DFT results

PBEsol run on (0001)-oriented Sc2Te3 surface in R-3c, 13.2 Å thick finished: specific surface energy = 0.04 J/m2